Task: estimate the r2SCAN on HSE06 geometries result for a fluorine-on-oxygen substitution paired with a zirconium-on-aluminum substitution (F_O–Zr_Al) in alpha-Al₂O₃ (charge +1, spin 1/2, about C1 symmetry, nucleus: O with 3 Al at 1.84 to 1.95 Å and 1 Zr at 2.08 Å, 2.08 Å from the atom with the most spin) (remark: in a test radical the isotropic part was over 25% off the all-electron value).
Answer: isotropic part of the ¹⁷O hyperfine tensor -4.47 MHz and A_dip(¹⁷O) (A∥ = A_iso + 2A_dip) -4.44 MHz

Task: estimate the r2SCAN on HSE06 geometries result for a gallium-on-zirconium substitution paired with a niobium-on-zirconium substitution (Ga_Zr–Nb_Zr) in baddeleyite (ZrO₂) (charge -1, spin 1/2, about C1 symmetry, nucleus: O with 1 Nb at 2.13 Å and 3 Zr at 2.16 to 2.28 Å, 2.13 Å from the atom with the most spin) (remark: in a test radical the isotropic part was over 25% off the all-electron value).
Answer: isotropic part of the ¹⁷O hyperfine tensor -1.36 MHz and A_dip(¹⁷O) (A∥ = A_iso + 2A_dip) -2.28 MHz

Task: estimate the PBEsol on HSE06 geometries result for a carbon-on-oxygen substitution paired with a niobium-on-hafnium substitution (C_O–Nb_Hf) in monoclinic HfO₂ (space group #14) (charge +2, spin 1/2, on the O site with 3 Hf at a mean 2.08 Å, about C1 symmetry, nucleus: O with 1 C at 1.40 Å, 1 Nb at 2.19 Å and 2 Hf at 2.23 to 2.24 Å, 1.4 Å from the atom with the most spin).
Answer: isotropic part of the ¹⁷O hyperfine tensor -4.92 MHz, A_dip(¹⁷O) (A∥ = A_iso + 2A_dip) -12.6 MHz, ¹⁷O quadrupolar coupling constant CQ -6.12 MHz and local spin population from Voronoi analysis 0.080 electrons

Q: What does PBEsol on HSE06 geometries give for an aluminum-on-hafnium substitution paired with an aluminum-on-zirconium substitution (Al_Hf–Al_Zr) in HfZrO₄ (space group #7) (polar orthorhombic phase, Hf and Zr in alternate (001) planes, charge -1, spin 1/2, about C1 symmetry, nucleus: O with 2 Hf at 2.00 to 2.19 Å and 1 Zr at 2.14 Å, 2.69 Å from the atom with the most spin) (remark: this charge is never the stable one)?
A: The isotropic part of the ¹⁷O hyperfine tensor is -6.76 MHz, the A_dip(¹⁷O) (A∥ = A_iso + 2A_dip) is -12.8 MHz, the ¹⁷O quadrupolar coupling constant CQ is 1.66 MHz and the local spin population from Voronoi analysis is 0.080 electrons.

Q: What does r2SCAN on HSE06 geometries give for P on Si's site next to Y on Hf's site in HfSiO4 (space group I41/amd) (charge -1, spin 1/2, about C1 symmetry, nucleus: O with 1 P at 1.68 Å and 2 Hf at 2.08 to 2.19 Å, 1.68 Å from the atom with the most spin) (remark: this charge is never the stable one; in a test radical the isotropic part was over 25% off the all-electron value)?
A: The isotropic part of the ¹⁷O hyperfine tensor is -147 MHz and the A_dip(¹⁷O) (A∥ = A_iso + 2A_dip) is -26.7 MHz.

Task: estimate the r2SCAN on HSE06 geometries result for a lithium-on-magnesium substitution paired with a scandium-on-magnesium substitution (Li_Mg–Sc_Mg) in MgO (space group #225) (charge +1, spin 1/2, about Cs symmetry, nucleus: O with 5 Mg at 2.14 to 2.21 Å and 1 Li at 2.32 Å, with the most spin) (remark: HSE06, which gave the structure, may spread the hole too far; in a test radical the isotropic part was over 25% off the all-electron value).
Answer: isotropic part of the ¹⁷O hyperfine tensor -49.1 MHz and A_dip(¹⁷O) (A∥ = A_iso + 2A_dip) -63.8 MHz

Q: What does DD-PBE0 on HSE06 geometries give for an arsenic-on-silicon substitution paired with a gallium-on-silicon substitution (As_Si–Ga_Si) in low quartz (SiO₂) (charge +1, spin 1/2, about C1 symmetry, nucleus: O with 1 Si at 1.60 Å and 1 Ga at 1.75 Å, 3.01 Å from the atom with the most spin) (remark: HSE06, which gave the structure, may spread the hole too far)?
A: The isotropic part of the ¹⁷O hyperfine tensor is -0.64 MHz, the A_dip(¹⁷O) (A∥ = A_iso + 2A_dip) is -2.64 MHz, the ¹⁷O quadrupolar coupling constant CQ is -5.60 MHz and the local spin population from Voronoi analysis is 0.012 electrons.